Formula; Symmetry; System; Method; Remark; Formation energy [eV]
Fe2B2O5; P-1; neutral O vacancy (site 2 of 5), 36-atom cell, from the pure elements; PBEsol; -; 5.23
Zr₄GaSi; I422, tetragonal; neutral Zr self-interstitial, pure-element reservoirs, 24-atom supercell; r²SCAN; -; 5.02
Y₄SiSbTe₂; P2/m, monoclinic; neutral Si on the Te site (site 1 of 2), pure-element reservoirs, 32-atom supercell; r²SCAN; -; 1.62
Zr₂CrIr₂CuAl₂; P4̄m2, tetragonal; neutral Ir vacancy defect (site 2 of 2), pure-element reservoirs, 32-atom supercell; r²SCAN+rVV10; doubtful: it includes the strain energy of another functional's geometry; 2.85
Bi2WO6; P42/mnm; neutral Bi-on-W antisite, 36-atom cell, from the pure elements; PBEsol; -; 6.01
ZrSn₂O₆; P3̄1m, trigonal; neutral O vacancy defect, pure-element reservoirs, 27-atom supercell; HSE06; doubtful: it includes the strain energy of another functional's geometry; 4.20
ordered In₀.₈Al₀.₂P₀.₈Sb₀.₂; Imm2, orthorhombic; neutral interstitial Li atom, pure-element reservoirs, 30-atom supercell; r²SCAN+SOC; doubtful: it includes the strain energy of another functional's geometry; 0.33
InAl₅Sb₆; Pm, monoclinic; neutral Sb vacancy defect (site 5 of 6), pure-element reservoirs, 24-atom supercell; PBEsol; -; 3.27
Al₆P₂AsSb₃; P3m1, trigonal; neutral P on the As site, pure-element reservoirs, 48-atom supercell; optB88-vdW; doubtful: it includes the strain energy of another functional's geometry; -0.22
BaIrSbO₆; P312, trigonal; neutral O vacancy defect, pure-element reservoirs, 27-atom supercell; HSE06; doubtful: it includes the strain energy of another functional's geometry; 3.07
Ir2PtCuAl8; P422; neutral Pt-on-Ir antisite (next to 8 Al and 2 Cu), 24-atom cell, from the pure elements; SCAN; doubtful: it includes the strain energy of another functional's geometry; -0.27
Nb₈CN₃; P3̄m1, trigonal; neutral N vacancy defect (site 1 of 2), pure-element reservoirs, 48-atom supercell; r²SCAN; -; 3.41
ordered Sc₀.₂₅In₀.₃₇₅Ga₀.₃₇₅N; Cm, monoclinic; neutral Ga vacancy defect (site 3 of 3), pure-element reservoirs, 32-atom supercell; r²SCAN+D3(BJ)-ATM; doubtful: the cell, or its vacuum, may be too small for this result; 6.85
MgZnO2; C222; neutral O vacancy (site 1 of 2), 24-atom cell, from the pure elements; HSE06; -; 4.98
NbFe₄Pd; F4̄3m, cubic; neutral Fe vacancy defect, pure-element reservoirs, 24-atom supercell; SevenNet-0 (machine-learned potential); -; 0.59
IrPt₇; Fm3̄m, cubic; neutral Pt vacancy defect (next to 12 Pt), 32-atom cell, Pt-rich growth conditions; OFR2; doubtful: it includes the strain energy of another functional's geometry; 0.59
Mg₃ScPt₁₂; P4/mmm, tetragonal; neutral Mg on the Pt site (site 5 of 5), pure-element reservoirs, 32-atom supercell; r²SCAN+SOC; doubtful: it includes the strain energy of another functional's geometry; -1.06
CaZnTeO5; C2/c; neutral Zn vacancy, 32-atom cell, from the pure elements; PBEsol; -; 6.19
Mg₃Zn₈Al; Cm, monoclinic; neutral Al on the Mg site (next to 1 Al, 3 Mg and 12 Zn), pure-element reservoirs, 36-atom supercell; PBEsol; -; 0.67
Li2RaGeSe4; I-42m; neutral Se vacancy, 32-atom cell, from the pure elements; MS-PBEl; doubtful: it includes the strain energy of another functional's geometry; 1.92
Hf10PtSb5; C2; neutral Hf vacancy (15-fold site), 32-atom cell, from the pure elements; HSE06; doubtful: it includes the strain energy of another functional's geometry; 2.12
ordered Hf₀.₅Zr₀.₅As₀.₅P₀.₅; P6̄m2, hexagonal; neutral Hf on the Zr site, pure-element reservoirs, 32-atom supercell; r²SCAN; -; 0.32
Na3MoCl6; P-31c; neutral Na vacancy (site 1 of 2), 40-atom cell, from the pure elements; MACE-MPA-0 (machine-learned potential); -; 2.80
CoPt₆Ni₅; P4/mmm, tetragonal; neutral Ni vacancy defect (site 3 of 3), pure-element reservoirs, 48-atom supercell; r²SCAN; doubtful; 1.07
ordered AlP₀.₅As₀.₅; P1, triclinic; neutral interstitial H atom, pure-element reservoirs, 32-atom supercell; r²SCAN; -; 2.25
MgPd₉Cu₂; P4/mmm, tetragonal; neutral Pd vacancy defect (site 4 of 4), pure-element reservoirs, 48-atom supercell; r²SCAN; -; 1.33
CaMgCu; P4/nmm, tetragonal; neutral Ca vacancy defect, pure-element reservoirs, 48-atom supercell; r²SCAN; -; 2.02
Sc3PtC; Imma; neutral Sc-on-Pt antisite, 30-atom cell, from the pure elements; r²SCAN; -; 3.71
Y₃Sn₇; Cmmm, orthorhombic; neutral Sn vacancy defect (site 1 of 4), 30-atom cell, Y-rich growth conditions; PET-OMAD-S (machine-learned potential); -; -0.20
Pb₇S₄Se₃; Cm, monoclinic; neutral Pb vacancy defect (site 6 of 7), pure-element reservoirs, 42-atom supercell; HSE06; doubtful: it includes the strain energy of another functional's geometry; 2.55
MgBeCd₂Te₄; Cm, monoclinic; neutral Be vacancy defect, pure-element reservoirs, 48-atom supercell; PET-OMat-S (machine-learned potential); -; 1.07
ordered Ga₀.₇₅Al₀.₂₅As₀.₃₇₅Sb₀.₆₂₅; Pm, monoclinic; neutral Sb on the Al site (next to 3 As and 1 Sb), pure-element reservoirs, 32-atom supercell; SevenNet-0 (machine-learned potential); -; 1.29